DFT results

a lone Ir adatom at a step of Rh(100) whose edge runs along a close-packed row was studied in GGA-PBEsol, where its closest Rh contact distance at the base of the step equals 2.49 Å, its Bader charge at the foot of the step equals -0.13 e and its Hirshfeld local magnetic moment magnitude at the bottom of the step equals 0.00 μ_B.